{"formula": "an isolated pair of neutral B and Mo atoms", "case": "lowest electronic state found, positive if the Mo end is positive", "xc": "scalar-relativistic r2SCAN", "dipole moment (1.5 Å apart) [D]": 4.25, "dipole moment (1.6 Å apart) [D]": 4.26}
{"formula": "α-Al2O3(0001) (initially bare) after replacement of 0.7 O/nm² with 2 Br per O", "case": "1.37 nm² cell", "xc": "r2SCAN+rVV10", "mean Bader charge before the modification (surface Al bonded to 1 Br of the added atoms) [e]": 2.55, "mean Bader charge after the modification (surface Al bonded to 1 Br of the added atoms) [e]": 2.54, "mean length of the intact back bonds to O before the modification (surface Al bonded to 1 Br of the added atoms) [Å]": 1.687, "mean length of the intact back bonds to O after the modification (surface Al bonded to 1 Br of the added atoms) [Å]": 1.762}
{"formula": "m-phase HfO2 (P21/c) with a titanium content of 6.25% of all cations", "case": "clamped to the polar phase's (111) plane at -1% biaxial strain, in its own lowest orientation, one quasi-random Hf30Ti2O64 cell", "xc": "r2SCAN+rVV10", "remark": "not checked against measurements; the monoclinic phase is strongly distorted", "mean static permittivity (at fixed strain)": 22.6, "static permittivity normal to the film (at fixed strain, with its long axis at about 55° to the film's normal, its twofold axis at about 55° to the film's normal and the normal within its acute angle)": 20.3, "mean optical permittivity": 4.66, "lowest principal static permittivity (at fixed strain)": 15.4, "middle principal static permittivity (at fixed strain)": 22.0, "highest principal static permittivity (at fixed strain)": 30.3}
{"formula": "Si2N2O in non-crystalline form", "case": "reaction Si-O + H2 → Si-H + H-O of one molecule with one Si-O bond, at one 1.65 Å bond picked as typical, with the attacked Si bonded to 1 O and 3 N, and the leaving O to 2 Si at an angle of 115° to the bond", "xc": "transition-state theory on r2SCAN+rVV10", "remark": "not checked against measurements; a learned potential made the glass; may be several orders of magnitude too high; no tunnelling or back reaction", "log10 of the rate constant in s⁻¹ (once the molecule is beside the bond, 25 °C)": -31.7, "log10 of the rate per bond in s⁻¹ (in equilibrium with the gas at 1 bar, 25 °C)": -47.9}
{"formula": "the reaction Ta((CH3)3CN)(N(CH3)2)3* + H* → Ta((CH3)3CN)(N(CH3)2)2* + HN(CH3)2* on Si-terminated TaSi2(10-12)", "xc": "rev-vdW-DF2", "remark": "this method puts whole depositions too far uphill", "reaction energy (each species adsorbed separately) [eV]": -1.16}
{"formula": "gas-phase dissociative ionization e⁻ + Nb(NtBu)Br3 → NbBr3⁺ + NtBu + 2 e⁻", "xc": "ωB97M-V//ωB97X-D3(BJ)", "remark": "not checked against measurements", "thermochemical threshold energy at 0 K [eV]": 13.38}
{"formula": "wurtzite GaN alloyed with Dy at 16.7% of the cation sites", "case": "stress-free, one quasi-random Ga40Dy8N48 cell, single domain", "xc": "DFT (r2SCAN)", "remark": "not checked against measurements", "elastic constant C11 [GPa]": 286, "elastic constant C12 [GPa]": 129, "elastic constant C13 [GPa]": 111, "elastic constant C33 [GPa]": 286, "elastic constant C44 [GPa]": 77}
{"formula": "H2F3⁻-mediated Si–N bond breaking in the Si(NH2)2(OH)-NHSiH3 cluster model of silicon nitride in water", "case": "3 further explicit waters, etchant at 1 mol/L, associative path", "xc": "ωB97M-V/C-PCM//B3LYP-D4", "remark": "this method missed its lab check", "Gibbs energy of the reactant complex relative to the separated reactants (25 °C) [kJ/mol]": 15.5, "Gibbs energy of the first transition state relative to the separated reactants (Si-F forms, 25 °C) [kJ/mol]": 31.3, "Gibbs energy of the first intermediate relative to the separated reactants (adduct, 25 °C) [kJ/mol]": -31.4, "Gibbs energy of the second transition state relative to the separated reactants (2 H transfers, 25 °C) [kJ/mol]": -5.8, "Gibbs energy of the second intermediate relative to the separated reactants (adduct, 25 °C) [kJ/mol]": -30.3, "Gibbs energy of the third transition state relative to the separated reactants (Si-F forms, 25 °C) [kJ/mol]": 2.7}
{"formula": "gaseous Re(OH)4⁻", "case": "triplet, anion of: tetrahydroxorhenium", "xc": "ωB97X-D3(BJ)", "remark": "a ground state's spin is unsure", "Hirshfeld charge on the Re atom [e]": 0.17, "least positive Hirshfeld charge on one hydroxo ligand [e]": -0.33, "most positive Hirshfeld charge on one hydroxo ligand [e]": -0.25, "Hirshfeld spin population on the Re atom": 1.65, "lowest Hirshfeld spin population on one hydroxo ligand": 0.04, "highest Hirshfeld spin population on one hydroxo ligand": 0.13}
{"formula": "amorphous InGaZnO4", "case": "Ga atom (bonded to 4 O; 3.66 Å from the defect) at an O vacancy holding one H (charge +1; as H on metal; the missing O was bonded to 1 In and 3 Zn; nearest metals Zn at 1.8 Å, Zn at 2.0 Å, In at 2.2 Å, Zn at 2.6 Å and Ga at 3.3 Å)", "xc": "DFT (r2SCAN)", "remark": "not checked against measurements; a learned potential made the glass; without the cell's charged background, about 0.2 eV higher per unit of positive charge; with the core hole its sign may differ", "initial-state Ga 1s binding-energy shift (relative to its element's mean in the defect-free film) [eV]": -0.05, "initial-state Ga 1s binding-energy shift (relative to the same atom without the defect) [eV]": 0.06}
{"formula": "a Si dangling bond (backed by three O) near the interface of SiO2 on Si0.75Ge0.25(001) strained to Si", "case": "3.6 Å into the amorphous SiO2 from interface 2, total charge 0, reaction: Si• + H2 → Si-H + H", "xc": "HISS", "remark": "one path at one site in one model; the same calculation in HSE06 missed its lab check", "energy of the initial state relative to the neutral dangling bond alone and H2 in the gas [eV]": 0.00, "energy of the transition state relative to the neutral dangling bond alone and H2 in the gas [eV]": 0.48, "reaction energy from separated reactants to separated products [eV]": 0.22}
{"formula": "gas-phase dissociation GeMe3(NMe2)⁺ → GeMe2(NMe2) + CH3⁺", "xc": "ωB97M-V//ωB97X-D3(BJ)", "remark": "not checked against measurements", "dissociation energy at 0 K [eV]": 5.81}
{"formula": "gaseous POI2⁺", "case": "singlet, cation of: diiodooxophosphorus", "xc": "ωB97X-D3(BJ)", "zero-point energy [eV]": 0.176}
{"formula": "Si2Ti", "sg": "Fddd", "case": "one He atom captured by the Ti monovacancy", "xc": "PBEsol on rescaled r2SCAN geometries", "remark": "not checked against measurements", "log10 of the vacancies per host atom needed to trap half of the He (100 °C)": -36.8, "log10 of the vacancies per host atom needed to trap half of the He (400 °C)": -20.3, "log10 of the vacancies per host atom needed to trap half of the He (800 °C)": -12.6}
{"formula": "clean Cu2O(111) surface", "case": "ordered monolayer of the thiol C7H8S (R-SH → RS* + H*, R = benzyl, H* on a surface anion)", "xc": "rev-vdW-DF2", "remark": "not checked against measurements; a non-stoichiometric surface may be more stable; a small difference, which magnifies errors; at one density or more, the molecules pull a cation off the surface, and may etch it; at one density or more, includes a rearrangement of the surface", "reaction energy per added molecule (on going from 3.23 to 4.84 per nm², negative if favourable) [eV]": -1.8}
{"formula": "Si32C16O48H32 supercell representing OSG (SiCOH) with one CH2 bridge per three oxygen bridges", "case": "reaction Si-C + H2O → Si-OH + H-C of one molecule with one Si-C bond, at one 1.87 Å bond picked for a low product, with the attacked Si bonded to 2 O and 2 C, and the leaving C to 2 H and 2 Si at angles of 107°, 111° and 116° to the bond", "xc": "r2SCAN+rVV10", "remark": "not checked against measurements; the glass is a bond-switching model", "energy of the molecule beside the bond before it reacts (relative to the free gas and the empty glass) [eV]": -0.52}
{"formula": "adsorbed Ir(CH2CCH2)(CO)3 on Ir(211)", "xc": "r2SCAN+rVV10//rev-vdW-DF2", "remark": "the same calculation in rev-vdW-DF2 missed its lab check; some starts fell apart, so it may be short-lived", "formation energy (against Ir(s), CH4(g), H2O(g) and H2(g)) [eV]": 5.90}
{"formula": "pristine m-ZrO2(-111)", "case": "ordered monolayer of the thiol C6H6S (R-SH → RS* + H*, R = phenyl, H* on a surface anion), 2.25 molecules per nm², 1 per cell", "xc": "rev-vdW-DF2", "remark": "this kind of calculation missed its lab check; such changes were mostly too negative", "change in work function on coating (the step in the vacuum level, with no band bending) [eV]": -0.51}
{"formula": "the aqueous cleavage of the Si-O bond of Si(CH2NH2)(OH)2-OSiH3 (a cluster model of a low-k film or a silane's monolayer) by HF with H3O⁺", "case": "3 further explicit waters, etchant at 1 mol/L, its parts already together, associative path", "xc": "ωB97M-V/C-PCM//B3LYP-D4", "remark": "this method missed its lab check; the change with temperature is unreliable", "log10 of the Eyring rate per bond in s⁻¹ (80 °C, 1 mol/L of preassociated etchant)": 8.9}
{"formula": "gaseous NiHI", "case": "name: hydridoiodonickel", "xc": "ωB97M-V without VV10//ωB97X-D3(BJ)", "dipole moment [D]": 2.15}
{"formula": "MgAu2Ga", "sg": "P63/mmc", "case": "r2SCAN structure", "xc": "r2SCAN+SOC", "product ρλ of resistivity and mean free path (constant mean free path, along a) [×10⁻¹⁶ Ω m²]": 11.9, "product ρλ of resistivity and mean free path (constant mean free path, along c) [×10⁻¹⁶ Ω m²]": 27.6, "product ρλ of resistivity and mean free path (constant mean free path, from the conductivity's mean over directions) [×10⁻¹⁶ Ω m²]": 14.7}
{"formula": "reaction H2O* + O* → 2 OH* on Ru(0001) precovered with 11.8 O per nm²", "case": "1.02 nm² cell", "xc": "rev-vdW-DF2", "remark": "not checked against measurements; the layer rearranges into a higher form than its reference, and a lower one may exist", "reaction energy (each species adsorbed separately) [eV]": 0.38}
{"formula": "gas-phase InS homolysis to In and S", "xc": "B2GP-PLYP-D3(BJ)//ωB97X-D3(BJ)", "remark": "not checked against measurements", "bond dissociation energy at 0 K [eV]": 3.04}
{"formula": "methylated amorphous SiO2 with 2.8 × 10¹⁴ Si-CH3/cm² and 1.4 × 10¹⁴ OH/cm² (SiOCH model)", "case": "reaction O-H* + Ru(acac)3 → O-Ru(acac)2* + Hacac (Ru(acac)3 = tris(acetylacetonato)ruthenium) at a full inhibitor layer of acetic acid (bound by AcOH + OH* → C2H3O2* + H2O; 0.7 per nm²), 1.45 nm² cell", "xc": "rev-vdW-DF2//r2SCAN+rVV10", "remark": "not checked against measurements; crowded by its periodic images; one patch of a glass that a learned potential made; the slab may have a lower form", "activation barrier (from the adsorbed state) [eV]": 2.36}
{"formula": "clean Mo(110) surface", "case": "MoCl5 adsorbed on a full inhibitor layer of acetylacetone (enol) (bound by Hacac → C5H7O2* + ½ H2; 3.3 per nm²), 1.54 nm² cell, gas at 10 Pa", "xc": "transition-state theory on rev-vdW-DF2//r2SCAN+rVV10", "remark": "not checked against measurements; each molecule is taken to wait as the bound ion; the adsorbed precursor is ionized, so this holds only at about one per cell; with estimated vibrations", "log10 of the equilibrium fractional coverage by the intact molecule, ignoring reactions (400 °C)": -2.8}
{"formula": "gaseous Mo(Me-amd)2⁻", "case": "doublet, rearranged, anion of: bis(N,N'-dimethylacetamidinato)molybdenum", "xc": "ωB97X-D3(BJ)", "remark": "the ion is at best metastable", "Hirshfeld charge on the Mo atom [e]": 0.44, "Hirshfeld spin population on the Mo atom": 1.02}
{"formula": "amorphous Si3N4 surface with 4.3 NH2 nm⁻² and 4.3 NH nm⁻²", "case": "reaction Mo(CO)6 → MoC6O6(NH2)* (in which the surface's Si-N bond parts, with what it took from the surface in brackets) at a full inhibitor layer of acetylacetone (enol) (bound by Hacac + NH2* → C5H7O2* + NH3; 3.4 per nm²), less one molecule per cell,, 1.16 nm² cell", "xc": "optB88-vdW//r2SCAN+rVV10", "remark": "not checked against measurements; an unconfirmed saddle; its edge-sharing tetrahedra may be unusually reactive; one patch of a glass that a learned potential made; the slab has a lower form", "transition-state energy (relative to the separated reactants) [eV]": 0.81, "activation barrier (from the adsorbed state) [eV]": 1.70, "shift of the transition-state energy by the inhibitor (inhibited less uninhibited surface, each at its best site) [eV]": -0.09}
{"formula": "non-crystalline HfO2 with 6.7 surface OH groups per square nanometer", "case": "HfCl4 adsorbed on a full inhibitor layer of CF3COOH (bound by CF3COOH + OH* → C2O2F3* + H2O; 4.2 per nm²), less one molecule per cell,, 1.19 nm² cell", "xc": "transition-state theory on rev-vdW-DF2//r2SCAN+rVV10", "remark": "not checked against measurements; one patch of a glass that a learned potential made; with estimated vibrations", "log10 of the rate constant of molecular desorption in s⁻¹ (150 °C)": 12.1}
{"formula": "an O vacancy holding one H in amorphous In-Zn oxide (In:Zn = 1:2)", "case": "Fermi level at the conduction band minimum, against ½O2 and ½H2", "xc": "HSE06 (relaxed in HSE06)", "remark": "a learned potential made the glass; not checked against measurements; some of its traps are shallow in r2SCAN, and may ionise in a larger cell", "standard deviation over sites of the formation energy (charge -1) [eV]": 0.49}
{"formula": "hydroxylated bixbyite Y2O3(111) [3.1 bridging OH nm⁻², 3.1 OH nm⁻² → Cl]", "case": "1.94 nm² cell", "xc": "r2SCAN+rVV10", "shift of the vacuum level from the unmodified surface (against the potential deep in the slab) [eV]": 1.76}
{"formula": "am-Ga2O3", "case": "Ga atom (neighbours O at 1.82, 1.83, 1.88 and 1.96 Å; nearest metal Ga at 3.16 Å; 2.49 Å from the defect) at interstitial H (charge +1; as a hydroxyl; nearest metals Ga at 2.5 Å, Ga at 2.7 Å, Ga at 2.8 Å, Ga at 2.8 Å and Ga at 2.8 Å)", "xc": "LAK ΔSCF on r2SCAN geometries", "remark": "not checked against measurements; a learned potential made the glass; without the cell's charged background, about 0.2 eV higher per unit of positive charge", "core-level Ga 2p binding-energy shift (relative to its element's mean in the defect-free film) [eV]": 0.51}
{"formula": "substitutional Ti on the Ta site in amorphous Ta4N", "case": "mean over sites", "xc": "PBEsol on r2SCAN geometries", "remark": "not checked against measurements; a learned potential made the glass", "substitution energy (against bulk Ti and bulk Ta) [eV]": -0.58}